Relaxed structures from a DFT study of these cases:
- an O vacancy with added F near the interface of monoclinic HfO2(001) on amorphous SiO2
- an O vacancy near the interface of monoclinic HfO2(001) on amorphous SiO2

They can include metastable forms and reference structures, such as a clean host or a free molecule. Learned potentials proposed many of the starting structures, and made any amorphous part.

A periodic cell (FHf50O177Si39, net moment 1 μB), relaxed in r2SCAN:
267
Lattice="11.4649 0 0 0.1224 11.5557 0 0 0 26.6217" pbc="T T T"
O 10.48 1.853 0.129
O 0.52 4.093 0.075
O 2.882 8.646 0.136
O 7.929 8.846 0.136
O 3.44 11.33 0.109
O 1.159 6.743 0.23
O 6.148 4.166 0.306
O 2.778 2.306 0.523
O 9.637 5.32 0.545
O 0.587 9.324 0.54
O 7.455 0.259 0.646
Hf 5.681 11.418 0.687
O 5.442 7.012 0.814
Hf 3.528 6.783 1.008
Hf 9.991 9.032 1.002
Hf 0.775 2.246 1.24
Hf 7.749 4.508 1.254
Hf 9.121 0.802 1.429
Hf 4.721 3.197 1.381
Hf 0.124 5.597 1.603
Hf 2.405 10.113 1.582
Hf 6.813 8.009 1.704
O 1.189 0.33 1.801
O 8.299 2.702 1.819
O 3.604 4.89 1.773
O 5.835 9.747 1.904
O 10.626 7.372 2.026
O 5.469 1.461 2.362
O 10.127 10.705 2.431
O 7.744 6.183 2.48
O 0.908 3.788 2.561
O 3.288 8.373 2.61
O 10.809 1.763 2.756
O 6.287 4.042 2.828
O 1.69 6.293 2.826
O 8.607 8.69 2.754
O 3.846 10.982 2.816
O 8.144 0.579 3.319
O 3.542 2.861 3.252
O 10.33 5.138 3.256
O 1.237 9.751 3.297
O 5.898 7.609 3.536
Hf 0.203 0.017 3.678
Hf 7.132 2.316 3.697
Hf 2.62 4.628 3.712
Hf 9.491 6.99 3.736
Hf 4.832 9.37 3.781
Hf 3.966 1.068 4.053
Hf 8.662 10.32 4.131
Hf 10.856 3.368 4.169
Hf 6.317 5.704 4.185
Hf 1.771 7.949 4.156
O 1.929 0.795 4.437
O 8.845 3.074 4.501
O 4.317 5.424 4.48
O 6.65 10.06 4.479
O 11.224 7.575 4.593
O 5.861 1.329 5.05
O 1.307 3.651 5.113
O 8.216 5.946 5.129
O 10.548 10.566 5.088
O 3.646 8.264 5.195
O 11.135 1.483 5.349
O 6.585 3.792 5.386
O 2.06 6.1 5.421
O 8.949 8.405 5.41
O 4.368 10.736 5.391
O 3.589 2.044 5.934
O 1.361 9 5.946
O 10.493 4.394 5.979
O 8.277 11.287 5.98
O 5.958 6.591 6.085
Hf 1.581 1.747 6.303
Hf 8.469 4.07 6.347
Hf 6.274 10.971 6.332
Hf 3.927 6.375 6.389
Hf 10.85 8.647 6.374
Hf 9.9 0.434 6.745
Hf 5.317 2.75 6.729
Hf 0.769 5.093 6.787
Hf 7.695 7.369 6.814
Hf 3.101 9.67 6.786
O 8.929 2.228 7.104
O 4.334 4.522 7.12
O 6.7 9.139 7.127
O 2.138 11.463 7.09
O 11.331 6.897 7.262
O 6.204 1.054 7.68
O 1.641 3.379 7.715
O 10.882 10.286 7.711
O 8.582 5.67 7.771
O 4.007 7.968 7.8
O 0.093 1.311 7.935
O 7.008 3.647 7.979
O 2.446 5.942 8.038
O 4.775 10.526 7.995
O 9.35 8.214 8.095
O 1.99 9.303 8.547
O 8.87 0.12 8.606
O 4.28 2.43 8.584
O 11.17 4.769 8.617
O 6.684 7.073 8.707
Hf 7.889 1.901 8.911
Hf 1.056 11.123 8.911
Hf 3.319 4.218 8.958
Hf 5.672 8.831 8.994
Hf 10.244 6.548 9.1
Hf 4.699 0.598 9.345
Hf 0.119 2.933 9.346
Hf 7.133 5.227 9.412
Hf 9.396 9.85 9.439
Hf 2.533 7.558 9.461
O 2.68 0.23 9.729
O 9.598 2.58 9.779
O 5.107 4.938 9.778
O 7.391 9.586 9.762
O 0.547 7.118 10.004
O 6.604 0.849 10.271
O 2.018 3.142 10.294
O 11.291 10.12 10.338
O 8.972 5.474 10.387
O 4.442 7.743 10.413
O 0.363 1.044 10.487
O 7.313 3.342 10.534
O 2.836 5.582 10.611
O 5.104 10.21 10.62
O 9.734 7.987 10.829
O 4.312 1.529 11.149
O 2.169 8.814 11.137
O 11.249 3.927 11.211
O 9.014 10.852 11.261
Hf 2.263 1.311 11.471
O 6.75 6.122 11.504
Hf 9.178 3.667 11.603
Hf 4.765 5.88 11.58
Hf 0.198 8.243 11.743
Hf 7.035 10.464 11.668
Hf 10.622 0.102 11.921
Hf 6.183 2.194 11.85
Hf 1.528 4.59 12
Hf 3.87 9.36 12.046
O 5.091 3.9 12.413
Hf 8.413 7.041 12.402
O 7.438 8.744 12.425
O 9.72 1.873 12.54
O 2.806 11.074 12.479
O 1.546 6.815 12.591
O 2.578 2.925 12.811
O 7.206 0.642 12.856
O 0.159 10.034 12.907
O 0.815 0.799 12.97
O 7.707 2.962 13.044
O 4.133 7.522 12.975
O 9.36 5.036 13.068
O 3.333 5.236 13.228
O 10.543 7.148 13.215
O 5.336 10.581 13.165
Si 4.013 3.288 13.51
Si 8.436 1.516 13.63
O 4.86 1.753 13.608
O 0.465 4.777 13.638
Si 2.818 6.735 13.599
Si 1.498 10.855 13.565
F 9.367 0.051 13.857
Si 10.611 5.626 13.949
O 2.277 9.284 13.927
Si 5.032 0.217 14.265
O 8.05 6.898 14.374
O 3.945 3.618 15.05
O 2.511 7.081 15.146
O 3.833 11.502 15.114
O 1.359 11.268 15.176
O 8.226 1.766 15.262
O 6.176 0.28 15.384
Si 1.914 8.58 15.389
O 10.461 5.425 15.549
O 0.334 8.544 15.664
Si 8.179 7.468 15.865
O 9.151 8.768 15.864
Si 10.541 9.582 15.978
Si 2.672 11.061 16.119
Si 6.941 1.44 16.213
O 6.721 7.85 16.424
O 6.009 2.765 16.458
Si 4.611 3.586 16.505
O 2.692 9.474 16.491
O 4.761 5.141 16.903
O 8.752 6.476 17.045
Si 10.164 5.704 17.119
O 3.488 2.9 17.431
O 2.659 0.34 17.459
O 10.7 10.132 17.502
O 4.5 7.723 17.632
O 7.227 0.803 17.679
O 11.39 6.609 17.696
Si 6.006 8.343 17.77
O 6.257 9.937 17.828
O 2.492 6.018 18.038
Si 4.091 6.18 17.955
O 10.064 4.461 18.197
Si 2.912 1.689 18.303
Si 7.107 11.061 18.642
Si 1.098 6.347 18.785
O 1.466 2.054 18.892
Si 10.224 10.538 18.987
O 8.6 10.599 19.104
O 6.545 7.756 19.2
O 10.824 0.383 19.361
O 4.024 1.411 19.416
O 4.778 5.786 19.366
Si 10.675 4.309 19.726
O 0.622 5.112 19.722
O 1.307 7.665 19.677
Si 0.363 1.504 19.943
O 6.155 11.34 19.932
O 10.79 9.417 20.016
Si 6.026 6.511 20.09
O 10.902 2.792 20.227
O 7.261 5.504 20.307
Si 0.762 8.891 20.547
O 1.892 10.063 20.481
Si 4.874 0.712 20.584
O 9.704 4.936 20.862
O 1.197 0.936 21.235
O 5.734 1.827 21.357
Si 8.243 5.055 21.511
O 3.862 11.529 21.52
O 5.438 6.908 21.559
Si 2.259 11.198 21.593
O 5.151 4.264 21.992
O 7.675 3.626 22.094
O 0.591 8.457 22.102
Si 6.167 3.04 22.304
Si 4.997 5.757 22.61
O 8.245 6.206 22.678
O 1.796 10.582 23.046
O 3.512 5.892 23.169
Si 0.796 9.332 23.443
O 5.99 2.439 23.813
O 5.979 5.833 23.896
Si 7.375 6.607 24.002
O 10.832 9.839 23.987
O 7.097 8.169 24.278
O 10.111 0.71 24.354
O 11.212 2.998 24.439
O 1.705 4.663 24.389
O 8.305 10.387 24.512
O 3.496 1.429 24.591
Si 3.208 5.18 24.601
O 1.364 8.399 24.632
O 10.716 5.524 24.777
Si 9.826 10.764 24.826
Si 4.787 2.42 24.874
O 4.142 3.889 24.932
Si 0.321 4.367 25.086
Si 11.073 1.623 25.228
O 8.146 6.029 25.312
Si 7.277 9.414 25.312
O 1.108 1.078 25.695
O 5.95 10.215 25.723
O 3.438 6.198 25.776
Si 9.682 6.233 25.792
Si 2.745 1.097 25.991
O 10.13 7.746 26.022
Si 1.384 8.226 26.229
O 5.219 1.83 26.346
O 9.978 10.776 26.448

A periodic cell (FHf50O177Si39, charge +1), relaxed in r2SCAN:
267
Lattice="11.4649 0 0 0.1224 11.5557 0 0 0 26.6217" pbc="T T T"
O 10.491 1.843 0.138
O 0.516 4.088 0.087
O 7.933 8.825 0.118
O 3.452 11.332 0.108
O 1.163 6.741 0.241
O 2.9 8.641 0.165
O 6.187 4.165 0.311
O 2.797 2.311 0.528
O 9.627 5.337 0.507
O 0.601 9.326 0.566
O 7.471 0.243 0.653
Hf 5.696 11.412 0.69
O 5.447 6.998 0.83
Hf 3.534 6.776 1.041
Hf 10 9.028 1.005
Hf 0.79 2.243 1.247
Hf 7.78 4.5 1.268
Hf 9.136 0.795 1.437
Hf 4.75 3.196 1.385
Hf 0.129 5.593 1.605
Hf 2.425 10.117 1.595
Hf 6.824 8.003 1.702
O 1.207 0.33 1.807
O 8.319 2.692 1.831
O 3.624 4.877 1.783
O 5.846 9.739 1.903
O 10.631 7.365 2.025
O 5.489 1.458 2.364
O 10.144 10.699 2.437
O 7.758 6.18 2.486
O 0.922 3.787 2.567
O 3.304 8.371 2.627
O 10.825 1.759 2.762
O 6.303 4.036 2.833
O 1.708 6.289 2.819
O 8.618 8.688 2.751
O 3.868 10.981 2.819
O 10.327 5.127 3.244
O 8.16 0.574 3.327
O 3.562 2.855 3.259
O 1.256 9.752 3.308
O 5.919 7.609 3.543
Hf 0.217 0.013 3.683
Hf 7.147 2.308 3.7
Hf 2.636 4.621 3.712
Hf 9.5 6.987 3.735
Hf 4.85 9.365 3.786
Hf 3.981 1.065 4.057
Hf 8.677 10.315 4.134
Hf 10.87 3.363 4.169
Hf 6.332 5.701 4.185
Hf 1.785 7.945 4.159
O 1.945 0.792 4.442
O 8.861 3.066 4.507
O 4.331 5.428 4.477
O 6.665 10.064 4.48
O 11.236 7.569 4.593
O 5.876 1.324 5.057
O 1.321 3.645 5.117
O 8.231 5.943 5.133
O 10.563 10.561 5.095
O 3.66 8.26 5.2
O 11.149 1.48 5.354
O 6.6 3.788 5.388
O 2.071 6.096 5.418
O 8.962 8.404 5.408
O 4.381 10.732 5.394
O 3.604 2.036 5.942
O 10.507 4.398 5.975
O 1.375 8.995 5.95
O 8.293 11.286 5.987
O 5.973 6.584 6.09
Hf 1.596 1.743 6.303
Hf 8.485 4.067 6.343
Hf 6.288 10.975 6.331
Hf 3.941 6.374 6.382
Hf 10.864 8.648 6.37
Hf 9.915 0.433 6.746
Hf 5.332 2.749 6.726
Hf 0.783 5.09 6.781
Hf 7.709 7.369 6.809
Hf 3.115 9.669 6.783
O 8.95 2.23 7.113
O 4.337 4.514 7.109
O 6.712 9.137 7.121
O 2.148 11.46 7.095
O 11.346 6.895 7.263
O 6.22 1.055 7.687
O 1.654 3.378 7.718
O 10.895 10.285 7.718
O 8.601 5.669 7.775
O 4.02 7.969 7.795
O 0.107 1.311 7.943
O 7.023 3.647 7.975
O 2.457 5.942 8.033
O 4.788 10.529 7.997
O 9.366 8.216 8.094
O 8.887 0.125 8.615
O 4.296 2.431 8.591
O 11.179 4.763 8.616
O 2.001 9.303 8.55
O 6.707 7.08 8.705
Hf 7.901 1.901 8.909
Hf 3.328 4.213 8.944
Hf 1.069 11.121 8.912
Hf 5.692 8.835 8.983
Hf 10.262 6.544 9.087
Hf 4.711 0.6 9.345
Hf 0.13 2.928 9.344
Hf 7.153 5.228 9.394
Hf 2.548 7.557 9.442
Hf 9.41 9.853 9.435
O 2.691 0.233 9.733
O 5.121 4.951 9.745
O 9.61 2.578 9.792
O 7.405 9.6 9.758
O 0.56 7.109 10.01
O 6.619 0.851 10.28
O 2.025 3.142 10.296
O 11.307 10.112 10.347
O 8.986 5.489 10.404
O 4.453 7.751 10.392
O 0.373 1.04 10.502
O 7.327 3.35 10.533
O 2.846 5.582 10.606
O 5.122 10.217 10.622
O 9.742 7.994 10.825
O 2.185 8.8 11.137
O 4.323 1.518 11.159
O 11.257 3.933 11.217
O 9.026 10.854 11.274
Hf 2.275 1.305 11.479
Hf 4.786 5.888 11.537
O 6.765 6.135 11.469
Hf 9.185 3.657 11.6
Hf 0.221 8.253 11.727
Hf 7.047 10.476 11.665
Hf 6.194 2.2 11.849
Hf 10.632 0.104 11.93
Hf 1.542 4.587 11.978
Hf 3.889 9.367 12.026
Hf 8.425 7.047 12.326
O 5.114 3.921 12.377
O 7.437 8.741 12.402
O 2.784 11.049 12.468
O 9.725 1.866 12.557
O 1.571 6.818 12.627
O 2.59 2.936 12.802
O 7.207 0.638 12.88
O 4.176 7.519 12.939
O 0.153 10.02 12.919
O 0.822 0.794 12.994
O 7.721 2.962 13.046
O 9.361 5.044 13.071
O 3.365 5.222 13.212
O 10.557 7.16 13.205
O 5.311 10.609 13.188
Si 4.022 3.351 13.485
Si 8.437 1.512 13.648
O 4.89 1.812 13.597
O 0.483 4.768 13.641
Si 2.879 6.73 13.578
Si 1.483 10.837 13.566
F 9.374 0.066 13.918
Si 10.639 5.638 13.887
O 2.293 9.26 13.925
Si 5.002 0.277 14.253
O 7.99 6.91 14.321
O 3.956 3.648 15.037
O 3.622 0.111 15.052
O 2.703 7.083 15.149
O 1.296 11.184 15.187
O 8.185 1.788 15.279
O 6.097 0.327 15.427
Si 2.109 8.576 15.402
O 10.508 5.511 15.525
Si 8.096 7.301 15.843
O 0.563 8.397 15.84
O 9.386 8.305 16.096
Si 2.648 11.122 16.078
Si 6.897 1.484 16.228
O 6.756 7.934 16.431
O 5.992 2.83 16.499
Si 4.576 3.623 16.504
O 2.851 9.543 16.456
Si 10.785 8.438 16.825
O 4.638 5.188 16.919
O 8.455 6.096 16.933
Si 9.959 5.569 17.015
O 2.561 0.384 17.431
O 3.449 2.93 17.42
O 4.462 7.776 17.55
O 7.192 0.846 17.698
O 11.026 6.861 17.681
Si 5.964 8.387 17.753
O 10.789 9.682 17.818
O 6.223 9.974 17.837
O 2.308 6.244 17.922
Si 3.958 6.273 17.902
O 10.113 4.383 18.085
Si 2.897 1.706 18.282
Si 7.082 11.097 18.644
Si 0.949 6.493 18.742
O 1.48 2.108 18.922
Si 10.208 10.513 19.113
O 8.596 10.614 19.057
O 10.852 0.383 19.21
O 6.452 7.757 19.177
O 4.036 1.366 19.344
O 4.55 5.909 19.363
O 0.491 5.221 19.592
O 1.044 7.817 19.597
Si 10.611 4.292 19.665
Si 0.351 1.502 19.903
O 6.166 11.347 19.963
Si 5.878 6.529 20.068
O 10.882 2.8 20.182
O 7.094 5.48 20.229
O 10.694 9.606 20.365
O 1.878 10.069 20.505
Si 4.858 0.726 20.566
O 9.571 4.951 20.692
Si 0.695 8.971 20.665
O 1.126 0.921 21.216
O 5.684 1.874 21.313
Si 8.13 5.076 21.413
O 3.706 0.019 21.504
O 5.356 6.927 21.552
Si 2.237 11.223 21.608
O 7.628 3.647 22.034
O 5.104 4.287 22
O 0.672 8.41 22.17
Si 6.124 3.061 22.289
O 8.186 6.251 22.546
Si 4.962 5.779 22.63
O 1.786 10.607 23.059
O 3.49 5.91 23.213
Si 0.822 9.336 23.496
O 5.988 2.432 23.784
O 5.992 5.86 23.871
Si 7.389 6.641 23.931
O 10.84 9.823 23.989
O 7.106 8.195 24.232
O 10.137 0.698 24.352
O 11.188 3.003 24.45
O 1.739 4.586 24.411
O 8.318 10.395 24.512
O 3.508 1.44 24.594
Si 3.216 5.164 24.637
O 1.407 8.418 24.671
O 10.782 5.552 24.767
Si 9.839 10.759 24.832
Si 4.808 2.418 24.877
O 4.192 3.9 24.941
Si 0.335 4.356 25.097
Si 11.08 1.623 25.237
O 8.212 6.048 25.189
Si 7.286 9.415 25.301
O 1.123 1.092 25.697
O 5.96 10.216 25.717
O 3.429 6.182 25.811
Si 9.713 6.252 25.755
Si 2.76 1.103 25.997
O 10.156 7.763 26.012
O 5.247 1.828 26.343
Si 1.4 8.226 26.265
O 9.993 10.768 26.451

A periodic cell (FHf50O177Si39, charge -1), relaxed in r2SCAN:
267
Lattice="11.4649 0 0 0.1224 11.5557 0 0 0 26.6217" pbc="T T T"
O 10.484 1.851 0.129
O 0.518 4.094 0.079
O 2.888 8.65 0.15
O 7.93 8.836 0.129
O 3.443 11.331 0.107
O 1.163 6.748 0.238
O 6.156 4.167 0.303
O 2.78 2.307 0.523
O 9.638 5.326 0.538
O 7.46 0.256 0.645
O 0.591 9.328 0.551
Hf 5.686 11.416 0.68
O 5.438 7.01 0.825
Hf 3.522 6.783 1.021
Hf 9.991 9.035 1.001
Hf 0.777 2.251 1.241
Hf 7.754 4.512 1.253
Hf 9.125 0.805 1.429
Hf 4.727 3.198 1.38
Hf 0.125 5.601 1.606
Hf 2.409 10.119 1.589
Hf 6.812 8.012 1.704
O 1.192 0.336 1.799
O 8.303 2.706 1.812
O 3.605 4.887 1.772
O 5.833 9.75 1.899
O 10.627 7.376 2.023
O 5.473 1.463 2.359
O 10.13 10.71 2.428
O 7.747 6.189 2.476
O 0.911 3.792 2.562
O 3.291 8.379 2.617
O 8.608 8.697 2.748
O 10.811 1.769 2.754
O 6.29 4.047 2.823
O 1.697 6.298 2.822
O 3.849 10.988 2.817
O 8.149 0.589 3.317
O 3.549 2.867 3.251
O 10.333 5.146 3.254
O 1.24 9.76 3.299
O 5.905 7.619 3.538
Hf 0.207 0.027 3.681
Hf 7.136 2.324 3.697
Hf 2.624 4.634 3.715
Hf 9.493 7 3.737
Hf 4.836 9.378 3.786
Hf 3.97 1.075 4.056
Hf 8.664 10.328 4.132
Hf 10.86 3.376 4.173
Hf 6.319 5.711 4.186
Hf 1.775 7.957 4.162
O 1.932 0.805 4.434
O 8.848 3.087 4.492
O 4.319 5.435 4.474
O 6.652 10.074 4.472
O 11.226 7.585 4.588
O 5.865 1.341 5.045
O 1.312 3.662 5.111
O 8.219 5.958 5.122
O 10.551 10.578 5.083
O 3.651 8.277 5.196
O 11.139 1.495 5.344
O 6.589 3.804 5.379
O 2.064 6.113 5.416
O 8.952 8.418 5.402
O 4.372 10.749 5.389
O 3.592 2.055 5.93
O 1.363 9.012 5.942
O 10.497 4.404 5.975
O 8.28 11.295 5.975
O 5.961 6.599 6.081
Hf 1.583 1.759 6.307
Hf 8.47 4.084 6.347
Hf 6.276 10.983 6.335
Hf 3.928 6.389 6.393
Hf 10.85 8.661 6.375
Hf 9.902 0.446 6.748
Hf 5.319 2.763 6.73
Hf 0.772 5.108 6.793
Hf 7.696 7.383 6.816
Hf 3.101 9.684 6.792
O 8.927 2.24 7.09
O 4.338 4.535 7.113
O 6.699 9.151 7.119
O 2.144 11.479 7.087
O 11.337 6.914 7.256
O 6.205 1.067 7.669
O 1.645 3.39 7.712
O 10.887 10.298 7.703
O 8.581 5.684 7.758
O 4.008 7.982 7.796
O 0.095 1.325 7.929
O 7.01 3.661 7.967
O 2.45 5.955 8.03
O 4.776 10.54 7.991
O 9.351 8.229 8.082
O 1.992 9.322 8.541
O 8.873 0.136 8.596
O 4.284 2.444 8.578
O 11.18 4.791 8.611
O 6.688 7.091 8.699
Hf 7.894 1.917 8.907
Hf 1.054 11.142 8.918
Hf 3.326 4.236 8.962
Hf 5.672 8.847 9
Hf 10.253 6.573 9.108
Hf 4.694 0.612 9.349
Hf 0.127 2.953 9.351
Hf 7.137 5.246 9.41
Hf 9.4 9.86 9.444
Hf 2.536 7.578 9.471
O 2.677 0.243 9.734
O 9.604 2.605 9.757
O 5.111 4.951 9.774
O 7.389 9.603 9.754
O 0.555 7.14 10.001
O 6.601 0.869 10.252
O 2.032 3.163 10.293
O 11.292 10.149 10.325
O 8.98 5.486 10.359
O 4.452 7.754 10.403
O 0.365 1.072 10.486
O 7.317 3.358 10.514
O 2.842 5.607 10.598
O 5.101 10.229 10.617
O 9.746 8.011 10.811
O 4.312 1.546 11.144
O 2.179 8.84 11.128
O 11.26 3.957 11.197
O 9.013 10.876 11.241
Hf 2.257 1.328 11.484
O 6.76 6.131 11.499
Hf 9.183 3.699 11.59
Hf 4.769 5.901 11.583
Hf 7.038 10.489 11.665
Hf 6.185 2.218 11.836
Hf 0.2 8.266 11.76
Hf 10.618 0.124 11.936
Hf 1.54 4.617 12.002
Hf 3.865 9.393 12.065
O 5.089 3.912 12.405
O 7.439 8.77 12.42
O 9.735 1.927 12.519
Hf 8.402 7.062 12.454
O 2.824 11.11 12.503
O 1.551 6.841 12.58
O 7.211 0.685 12.823
O 2.584 2.944 12.816
O 0.183 10.058 12.876
O 0.813 0.817 12.965
O 7.705 3 13.019
O 4.143 7.547 12.961
O 9.373 5.051 13.057
O 3.338 5.27 13.204
O 10.533 7.16 13.206
O 5.358 10.602 13.152
Si 4.028 3.285 13.51
Si 8.445 1.56 13.611
O 4.861 1.758 13.61
O 0.476 4.804 13.628
Si 2.825 6.768 13.596
Si 1.504 10.872 13.588
F 9.35 0.101 13.79
O 2.279 9.297 13.924
Si 10.616 5.642 13.954
Si 5.072 0.223 14.273
O 8.005 6.879 14.381
O 3.983 3.668 15.036
O 2.535 7.093 15.138
O 8.248 1.837 15.239
O 1.461 11.348 15.167
O 3.937 11.47 15.185
O 6.263 0.297 15.333
Si 1.867 8.576 15.4
O 10.456 5.399 15.539
O 0.319 8.525 15.658
Si 8.156 7.356 15.925
Si 10.44 9.676 15.952
O 9.207 8.526 16.081
Si 2.724 11.041 16.138
Si 6.982 1.459 16.198
O 6.678 7.754 16.443
O 6.01 2.76 16.458
Si 4.611 3.585 16.508
O 2.703 9.458 16.48
O 4.727 5.128 16.955
O 8.602 6.196 17.021
Si 10.097 5.605 17.111
O 3.468 2.862 17.381
O 2.721 0.29 17.503
O 10.74 9.876 17.635
O 7.244 0.799 17.656
O 11.279 6.546 17.717
O 4.466 7.725 17.66
Si 5.987 8.32 17.768
O 6.273 9.911 17.796
O 2.433 6.039 18.035
Si 4.035 6.188 17.974
O 10.071 4.337 18.174
Si 2.904 1.677 18.297
Si 7.116 11.047 18.608
Si 1.018 6.328 18.772
O 1.441 2.027 18.852
Si 10.218 10.465 19.005
O 8.584 10.592 19.122
O 6.515 7.75 19.214
O 10.808 0.348 19.32
O 4.709 5.803 19.401
O 3.998 1.49 19.453
Si 10.668 4.243 19.707
O 0.602 5.068 19.712
O 1.188 7.64 19.677
Si 0.347 1.453 19.906
O 6.12 11.351 19.867
Si 5.99 6.503 20.091
O 10.905 2.744 20.25
O 10.731 9.47 20.203
O 7.215 5.476 20.297
O 1.892 9.996 20.487
Si 4.861 0.711 20.558
Si 0.713 8.867 20.581
O 9.674 4.896 20.817
O 1.2 0.889 21.192
O 5.734 1.788 21.378
Si 8.224 5.032 21.478
O 3.86 11.494 21.483
O 5.438 6.894 21.578
Si 2.258 11.158 21.562
O 5.137 4.239 22.005
O 7.664 3.608 22.084
O 0.625 8.403 22.141
Si 6.161 3.017 22.302
Si 4.998 5.736 22.617
O 8.24 6.188 22.649
O 1.805 10.572 23.037
O 3.518 5.882 23.186
Si 0.814 9.32 23.447
O 5.998 2.434 23.822
O 5.989 5.812 23.899
Si 7.382 6.594 23.978
O 10.851 9.835 23.994
O 7.101 8.157 24.265
O 10.113 0.706 24.354
O 11.205 3 24.443
O 1.718 4.641 24.403
O 8.317 10.373 24.506
O 3.501 1.432 24.594
Si 3.215 5.174 24.616
O 1.383 8.405 24.65
O 10.736 5.533 24.777
Si 9.836 10.756 24.821
Si 4.795 2.418 24.879
O 4.153 3.888 24.956
Si 0.326 4.364 25.089
Si 11.074 1.621 25.226
O 8.164 6.027 25.287
Si 7.283 9.402 25.301
O 1.111 1.08 25.691
O 5.96 10.211 25.715
O 3.437 6.197 25.789
Si 9.691 6.239 25.784
Si 2.747 1.098 25.991
O 10.136 7.751 26.02
Si 1.39 8.232 26.241
O 5.226 1.826 26.35
O 9.98 10.774 26.445
